Simulation summary

CsO (Cmce); DFT-PBEsol; calculated smallest direct gap: 1.919 eV
tetragonal CdHg₂Te₃ (I4̄m2); HLE17; calculated smallest direct gap: 0.174 eV
hexagonal CsZnAs(112̄0) (P6̄m2), 8.4-Å-thick slab; HISS+SOC; calculated smallest direct gap: 2.016 eV
monoclinic Ag₂Sn₃Se₈(110) (C2/m), 13.0-Å-thick slab; DFT-HSE06; calculated smallest direct gap: 1.329 eV
rhombohedral Sr₂TeBr₂ (R3̄m), two-dimensional (2D) nanosheet, 1 monolayer; HSE06+D3; calculated smallest direct gap: 4.258 eV
orthorhombic CaPtH₄(100) (Immm), 7.7-Å-thick slab; HISS+SOC; calculated smallest direct gap: 2.870 eV
tetragonal CaZrV₂O₈(100) (I4̄m2), 7.0-Å-thick slab; DFT-PBEsol; calculated smallest direct gap: 2.863 eV
orthorhombic In₄AlP₂Sb₃ (Imm2); DFT-r2SCAN; calculated smallest direct gap: 0.364 eV
In2TiF6 (C2/m), (010) surface, 7.5 Å film; HSEsol; calculated smallest direct gap: 2.867 eV
monoclinic Rb₂H₂Te(010) (C2/c), 8.9-Å-thick slab; DFT-HSE06; calculated smallest direct gap: 2.832 eV
tetragonal Cs₂GeF₂Cl₄(100) (I4/mmm), 3.5-Å-thick slab; HSEsol+SOC; calculated smallest direct gap: 5.055 eV
KCd2Zn2As3 (R-3m), (11-20) surface, 8.4 Å film; DFT-HSE06; calculated smallest direct gap: 1.155 eV
monoclinic Ga₂SeS (Pm); PBEsol+D3(BJ); calculated smallest direct gap: 1.236 eV
monoclinic InGa₅Te₄S₂ (Cm), two-dimensional (2D) nanosheet, 2L; r²SCAN+D3(BJ); calculated smallest direct gap: 1.655 eV
hexagonal AgF(101̄0) (P6₃/mmc), 13.2-Å-thick slab; HSE12 (remark: doubtful); calculated smallest direct gap: 1.819 eV [expt.: bulk AgF (Fm-3m): smallest direct gap 4.63 eV (single crystal, direct transition at zone centre)]
TlAlPo2 (I4/mcm), (101) surface, 10.7 Å film; SCAN+rVV10; calculated smallest direct gap: 1.188 eV
monoclinic Cs₂Li₃I₅ (C2/m); DFT-PBEsol; calculated smallest direct gap: 3.838 eV
monoclinic AgBi₂O₃F (P2₁/m); DFT-r2SCAN; calculated smallest direct gap: 2.210 eV
BaPdO3 (P63mc), (10-10) surface, 19.6 Å film; DFT-r2SCAN; calculated smallest direct gap: 1.952 eV
rhombohedral Cd₂In₂O₅(112̄0) (R3m), 3.5-Å-thick slab; HSEsol+SOC; calculated smallest direct gap: 2.205 eV
Cd3Hg2S4Te (Imm2); HISS; calculated smallest direct gap: 1.035 eV
hexagonal NbCuSe₂(112̄0) (P6₃mc), 3.5-Å-thick slab; DFT-HSE06 (remark: doubtful); calculated smallest direct gap: 0.328 eV
PbS₂, film, in (010) orientation,, about 10 Å thick, with tin in place of the outermost lead; DFT (LDA); calculated smallest direct gap: 0.380 eV
monoclinic SrS₂(010) (C2/c), 6.7-Å-thick slab; DFT-r2SCAN; calculated smallest direct gap: 1.558 eV
orthorhombic CdGaNO(110) (Pca2₁), 8.9-Å-thick slab; DFT-PBEsol; calculated smallest direct gap: 0.848 eV
monoclinic KHgSe (C2/m); HSE06@PBE; calculated smallest direct gap: 1.380 eV
orthorhombic Pb₂SnS₃ (Imm2); DFT-r2SCAN; calculated smallest direct gap: 0.356 eV
orthorhombic WMoTe₄ (Cmm2), two-dimensional (2D) nanosheet, 1 monolayer; r²SCAN+rVV10; calculated smallest direct gap: 1.169 eV
trigonal SrCaCu₂P₂(112̄0) (P3̄m1), 6.0-Å-thick slab; HISS; calculated smallest direct gap: 1.378 eV
rhombohedral KBiSeTe(112̄0) (R3m), 4.4-Å-thick slab; r²SCAN+D4; calculated smallest direct gap: 2.217 eV
monoclinic Hf₂ZrTiSe₈ (P2/m), two-dimensional (2D) nanosheet, 2L; DFT (LDA) (remark: doubtful: the gap is so narrow that the bands may be crossed or inverted); calculated smallest direct gap: 0.023 eV
monoclinic RbHgF₂Br (P2₁/m); DFT-HSE06; calculated smallest direct gap: 3.737 eV